Simulation summary

* breaking of the Si-O bond in a cluster model of SiO₂, SiF₃-OSi(OH)₃, on reaction with HF in the aqueous phase, no further explicit waters, etchant at 1 mol/L, associative path: PBE0-D3(BJ)/SMD//B3LYP-D4 (remark: this method missed its lab check; no saddle was found, so a constrained structure stands in for it) Gibbs energy of the Si–O cleavage transition state (TS2) at 25 °C measured from the reactants at infinite separation 19.8 kJ/mol
* the aqueous cleavage of the Ge-H bond of GeH2(GeH3)-H (a cluster model of germanium) by NH2O⁻, 3 further explicit waters, etchant at 1 mol/L, associative path: ωB97M-V/SMD//B3LYP-D4 (remark: this method missed its lab check; no saddle was found, so a constrained structure stands in for it) Gibbs energy of the Ge–H cleavage transition state (TS2) at 25 °C measured from the reactants at infinite separation 117.1 kJ/mol
* the aqueous cleavage of the Si-Cl bond of Si(SiH3)3-Cl (a cluster model of silicon after a halogen's etch) by F⁻, 3 further explicit waters, etchant at 1 mol/L, associative path: r²SCAN-D4/SMD//B3LYP-D4 (remark: this method missed its lab check; no saddle was found, so a constrained structure stands in for it) Gibbs energy of the Si–Cl cleavage transition state (TS2) at 25 °C measured from the reactants at infinite separation -14.2 kJ/mol
* B–O bond scission via acidic hydrolysis with H₃O⁺(aq) in the B(OH)₂–OSi(OH)₃ cluster model of borosilicate glass, 2 further explicit waters, etchant at 1 mol/L, associative path: r²SCAN-D4/SMD//B3LYP-D4 (remark: this method missed its lab check; in ωB97M-V/SMD it lies below a neighboring minimum, so is no barrier from that side; a structure keeps a stray imaginary mode; probably too high, as the hydronium must stay beside the bond) G_rel of the 2nd TS (H transfer, 25 °C, reference: reactants at infinite separation) 56.2 kJ/mol